tetragonal HgAl2Te4 (space group I-4, no. 82), constrained to the HgGa2Te4 lattice by LDA → calculated minimum vertical band gap 1.404 eV
orthorhombic potassium metasilicate (space group Cmc2_1, no. 36) by PBE (remark: doubtful) → orientationally averaged effective hole mass (harmonic average) 8.961 m_e
orthorhombic ordered Sn0.5Ge0.5S (space group Pmn2_1, no. 31), 4 GPa by GW (G0W0@PBE) → calculated band gap 0.92 eV
orthorhombic EuCuAl4 (space group Cmcm, no. 63) by PBE+U → net magnetization 0.00 μB per atom
tetragonal MnFePt2 (space group P4/mmm, no. 123) by PBEsol (remark: not the ground state) → net magnetization 1.69 μB per atom
orthorhombic BiNbTe4 (space group Imma, no. 74), -0.5% (010) biaxial strain by r2SCAN → lattice constant a 7.630 Å, lattice constant b 8.952 Å, c-axis length 12.13 Å, crystallographic density Dx 6.511 g/cc, average nearest-neighbor distance 2.861 Å, shortest Te–neighbor distance in the first coordination shell 2.810 Å
4H-ZnS (space group P63mc), +0.8% biaxial strain in the (10-10) plane by rSCAN → calculated minimum vertical band gap 2.723 eV; vs observed: unstrained ZnS (4H, P63mc): band gap = 3.85 eV
cubic YSn3, -3.6% [111] uniaxial strain, lateral dimensions fixed by PBEsol → lowest optical-branch frequency at the BZ center (negative for an imaginary mode) 80.67 cm-1
tetragonal KAg2TaS4 (space group I-42m, no. 121) by PBE (remark: doubtful) → average high-frequency dielectric constant 6.515, directionally averaged long-wavelength refractive index 2.553
rhombohedral CsBiO2 (space group R-3m, no. 166) by MACE-MPA-0 (machine-learned potential) → average volume per atom 20.6 Å³ per atom
hexagonal Hf4GaN3 (space group P6_3/mmc, no. 194) by PBEsol → ΔEf -1.64 eV per atom
rhombohedral ordered Cd0.5Zn0.5GeO3 (space group R3, no. 146), constrained to the CdZnHf2O6 lattice by WC → conduction-band effective mass 0.12 m_e